Q: What does PBEsol give for Li2 Nb1 O6 Ta1 [R3, rhombohedral] (under 6 GPa)?
A: The change in volume is -6.044 %.

Q: What does LDA give for wurtzite CdSe [P63mc] (at 4 GPa)?
A: The change in volume is -5.756 %.

Q: What does r2SCAN give for C4 Ge4 Si5 Sn3 [P3m1, trigonal] (under 7.5 GPa)?
A: The change in volume is -6.406 %.

Task: estimate the PBE result for Mg4 O7 Zn3 [R3m, rhombohedral] (under 2 GPa).
Answer: change in volume -1.228 %

Q: What does r2SCAN give for K2 O6 W1 Zr1 [P4/mmm, tetragonal] (under 12 GPa)?
A: The change in volume is -6.001 %.

Q: What does rVV10 give for Al2 I2 P2 Zn1 [R3m, rhombohedral] (under 4 GPa)?
A: The change in volume is -10.37 %.

Q: What does PBE give for La1 Li1 O6 Ru2 [P4/mmm, tetragonal] (under 5 GPa)?
A: The change in volume is -2.599 %.

Q: What does PBE+D3(BJ) give for Al1 B3 N3 P1 [P3m1, trigonal] (under 1.5 GPa)?
A: The change in volume is -0.891 %.

Task: estimate the PBEsol result for C1 Si7 [P3m1, trigonal] (under 1.5 GPa).
Answer: change in volume -1.468 %

Task: estimate the PBE+D3(BJ) result for Li1 Mo3 S6 [P-3m1, trigonal] (under 3 GPa).
Answer: change in volume -4.168 %

Q: What does rev-vdW-DF2 give for S3 Se1 W1 Zr1 [P3m1, trigonal] (under 4 GPa)?
A: The change in volume is -7.569 %.

Task: estimate the PBE result for Cd2 Mg1 S5 Zn2 [R3m, rhombohedral] (under 6 GPa).
Answer: change in volume -8.218 %

Task: estimate the r2SCAN+D3(BJ) result for Al2B4N5P [P3m1] (at 3 GPa).
Answer: change in volume -8.893 %

Task: estimate the PBEsol result for RhCo [R-3m] (at 12 GPa).
Answer: change in volume -4.815 %

Q: What does PBE give for Au1 Ga1 Te2 [R-3m, rhombohedral] (under 1 GPa)?
A: The change in volume is -1.568 %.

Task: estimate the PBE+D3(BJ) result for TiSn3S2Se6 [P3m1] (at 4.5 GPa).
Answer: change in volume -9.220 %